Simulation summary

| formula | symmetry | system | functional | remark | result |
|---|---|---|---|---|---|
| Ga3NPAs | Cm | substitutional antimony on the arsenic site (site 1 of 2), sublattice concentration 1/6 | mBEEF | doubtful: it includes the strain energy of another functional's geometry | substitution energy E_sub 1.2 eV |
| Cd2MgSe3(10-10) | P-3m1 | t_film = 10.3 Å | LDA | - | electron affinity 4.9 eV |
| Pd3Ti3Ge2Si | - | thin (10-10)-oriented layer, slab thickness of about 11 Å, surface indexed in the ordered cell | HSE06 | - | E_vac − E_F 3.6 eV |
| Sn2HfS3Se3 | R3 | isolated sheet, 1 layer thick | rVV10 | doubtful | E_vac − E_VBM 6.1 eV |